Calculated properties

## Cu2BeSiTe4 (I-4)
derived from HSE06, and from the study of doping limits (r²SCAN+rVV10, against HSE06's band edges) results
span between the two doping limits: 0.73 eV

## ilmenite-type LiNbO3 (R-3, no. 148)
derived from HSE06, and from the study of doping limits (r²SCAN, against HSE06's band edges) results
span between the two doping limits: 2.25 eV

## RbYTe2 (P63/mmc, no. 194)
derived from HSE06, and from the study of doping limits (r²SCAN+rVV10, against HSE06's band edges) results
span between the two doping limits: 3.62 eV

## Ca4TiN4 (P-1)
derived from HSE06, and from the study of doping limits (r²SCAN, against HSE06's band edges) results
span between the two doping limits: 2.75 eV

## Cu2HgSiTe2Se2 (Fmm2, no. 42)
derived from HSE06, and from the study of doping limits (r²SCAN+rVV10, against HSE06's band edges) results
span between the two doping limits: 0.63 eV

## zinc-blende ZnTe
derived from HSE06, and from the study of doping limits (r²SCAN+rVV10, against HSE06's band edges) results
span between the two doping limits: 2.42 eV

## Mg2Si5N8 (Cc)
derived from HSE06, and from the study of doping limits (r²SCAN, against HSE06's band edges) results
span between the two doping limits: 2.81 eV

## ordered In1.5Al0.5O3 (R-3, no. 148)
derived from HSE06, and from the study of doping limits (r²SCAN, against HSE06's band edges) results
span between the two doping limits: 3.78 eV

## Zn2PtO4 (Imma, no. 74)
derived from HSE06, and from the study of doping limits (r²SCAN, against HSE06's band edges) results
span between the two doping limits: 1.20 eV

## T2-MgAl2C2
derived from HSE06, and from the study of doping limits (r²SCAN, against HSE06's band edges) results
span between the two doping limits: 2.28 eV

## CaLa2Te4 (I-42d, no. 122)
derived from HSE06, and from the study of doping limits (r²SCAN+rVV10, against HSE06's band edges) results
span between the two doping limits: 0.95 eV

## SrCu2GeS4 (P3221, no. 154)
derived from HSE06, and from the study of doping limits (r²SCAN, against HSE06's band edges) results
span between the two doping limits: 1.49 eV

## Ag3SbS3 (P21/c, no. 14)
derived from HSE06, and from the study of doping limits (r²SCAN+rVV10, against HSE06's band edges) results
span between the two doping limits: 1.16 eV

## KGaSb4 (Pnma, no. 62)
derived from HSE06, and from the study of doping limits (r²SCAN+rVV10, against HSE06's band edges) results
span between the two doping limits: 1.58 eV

## GeAs2Te4 (R-3m, no. 166)
derived from HSE06, and from the study of doping limits (r²SCAN+rVV10, against HSE06's band edges) results
span between the two doping limits: 0.07 eV

## stannite CuZn2GaSe4 (I-42m)
derived from HSE06, and from the study of doping limits (r²SCAN+rVV10, against HSE06's band edges) results
span between the two doping limits: 0.99 eV

## ZnAlAsSe (R3m, no. 160)
derived from HSE06, and from the study of doping limits (r²SCAN+rVV10, against HSE06's band edges) results
span between the two doping limits: 1.54 eV

## Cu2MgO4 (I41/a, no. 88)
derived from HSE06, and from the study of doping limits (r²SCAN, against HSE06's band edges) results
span between the two doping limits: 2.71 eV

## Ag2CdGeTeS3 (Cm, no. 8)
derived from HSE06, and from the study of doping limits (r²SCAN+rVV10, against HSE06's band edges) results
span between the two doping limits: 0.64 eV

## Li3NdTe3 (R-3, no. 148)
derived from HSE06, and from the study of doping limits (r²SCAN+rVV10, against HSE06's band edges) results
span between the two doping limits: 1.15 eV

## Ga4GeSb2Te (I-4, no. 82)
derived from HSE06, and from the study of doping limits (r²SCAN, against HSE06's band edges) results
span between the two doping limits: 0.40 eV

## Mg2ZnP2 (P3m1, no. 156)
derived from HSE06, and from the study of doping limits (r²SCAN, against HSE06's band edges) results
span between the two doping limits: 1.33 eV

## CuIn2PSe2 (I-4m2, no. 119)
derived from HSE06, and from the study of doping limits (r²SCAN, against HSE06's band edges) results
span between the two doping limits: 0.63 eV

## MgAl2SiN4 (I-42m)
derived from HSE06, and from the study of doping limits (r²SCAN, against HSE06's band edges) results
span between the two doping limits: 2.52 eV

## ScAlCO (P63mc, no. 186)
derived from HSE06, and from the study of doping limits (r²SCAN, against HSE06's band edges) results
span between the two doping limits: 2.41 eV

## Cu2CdGeTe2Se2 (Fmm2, no. 42)
derived from HSE06, and from the study of doping limits (r²SCAN+rVV10, against HSE06's band edges) results
span between the two doping limits: 0.56 eV

## CsNdCdTe3 (Cmcm)
derived from HSE06, and from the study of doping limits (r²SCAN+rVV10, against HSE06's band edges) results
span between the two doping limits: 1.90 eV

## Cu2Al2TeSe3 (C2)
derived from HSE06, and from the study of doping limits (r²SCAN, against HSE06's band edges) results
span between the two doping limits: 1.04 eV

## Cu8SiS6 (Pmn21, no. 31)
derived from HSE06, and from the study of doping limits (r²SCAN, against HSE06's band edges) results
span between the two doping limits: 0.63 eV

## CuAs2 (P21/c, no. 14)
derived from HSE06, and from the study of doping limits (r²SCAN, against HSE06's band edges) results
span between the two doping limits: 1.29 eV

## monoclinic HfO2 (P21/c, no. 14)
derived from HSE06, and from the study of doping limits (r²SCAN, against HSE06's band edges) results
span between the two doping limits: 4.91 eV

## ordered Mg0.5Cd0.5Te0.25Se0.75 (C2, no. 5)
derived from HSE06, and from the study of doping limits (r²SCAN+rVV10, against HSE06's band edges) results
span between the two doping limits: 2.50 eV